Simulation summary

intermetallic SrCaMg<sub>6</sub> (space group Amm2) / r²SCAN / ratio of absorption cross-section to particle volume for a small sphere suspended in water at wavelengths of 400 to 700 nm 25 μm²/μm³ / ratio of absorption cross-section to particle volume for a small sphere suspended in water at wavelengths of 700 to 1350 nm 2.6 μm²/μm³
ytterbium platinum phosphide (YbPtP) (space group P-6m2) / r²SCAN / ratio of absorption cross-section to particle volume for a small sphere suspended in water at wavelengths of 400 to 700 nm 23 μm²/μm³ / ratio of absorption cross-section to particle volume for a small sphere suspended in water at wavelengths of 700 to 1350 nm 5.8 μm²/μm³
calcium antimonide (CaSb<sub>3</sub>) (space group C2/m) / r2SCAN+rVV10 / ratio of absorption cross-section to particle volume for a small sphere suspended in water at wavelengths of 400 to 700 nm 9.8 μm²/μm³ / ratio of absorption cross-section to particle volume for a small sphere suspended in water at wavelengths of 700 to 1350 nm 2.8 μm²/μm³
calcium yttrium gold silicide (CaYAuSi<sub>3</sub>) (space group Fmmm) / r²SCAN / ratio of absorption cross-section to particle volume for a small sphere suspended in water at wavelengths of 400 to 700 nm 13 μm²/μm³ / ratio of absorption cross-section to particle volume for a small sphere suspended in water at wavelengths of 700 to 1350 nm 6.2 μm²/μm³
Ta2NiSi (space group Amm2) / r²SCAN / ratio of absorption cross-section to particle volume for a small sphere suspended in water at wavelengths of 400 to 700 nm 13 μm²/μm³ / ratio of absorption cross-section to particle volume for a small sphere suspended in water at wavelengths of 700 to 1350 nm 5.5 μm²/μm³
intermetallic Ba<sub>2</sub>Pt<sub>3</sub>ZnGa<sub>4</sub> (space group P-4m2) / r²SCAN / ratio of absorption cross-section to particle volume for a small sphere suspended in water at wavelengths of 400 to 700 nm 24 μm²/μm³ / ratio of absorption cross-section to particle volume for a small sphere suspended in water at wavelengths of 700 to 1350 nm 5.4 μm²/μm³
HfNb2In (space group Imm2) / r²SCAN / ratio of absorption cross-section to particle volume for a small sphere suspended in water at wavelengths of 400 to 700 nm 13 μm²/μm³ / ratio of absorption cross-section to particle volume for a small sphere suspended in water at wavelengths of 700 to 1350 nm 3.9 μm²/μm³
barium palladium indium antimonide (Ba<sub>2</sub>Pd<sub>4</sub>In<sub>3</sub>Sb) (space group P-4m2) / r²SCAN / ratio of absorption cross-section to particle volume for a small sphere suspended in water at wavelengths of 400 to 700 nm 32 μm²/μm³ / ratio of absorption cross-section to particle volume for a small sphere suspended in water at wavelengths of 700 to 1350 nm 4.5 μm²/μm³